1. cubic gadolinium manganese osmium hydride (GdMnOsH6) [F-43m, #216]: DFT-r2SCAN atomic volume 9 Å^3/atom
2. orthorhombic cesium rubidium palladium carbide (CsRbPdC2) [Pmn2_1, #31]: r²SCAN+rVV10 atomic volume 27 Å^3/atom
3. tetragonal GdSbO2Br2 [P4mm, #99]: r²SCAN+rVV10 atomic volume 20 Å^3/atom
4. tetragonal platinum cadmium antimonide (Pt5CdSb) [P4/mmm, #123]: DFT-r2SCAN atomic volume 17 Å^3/atom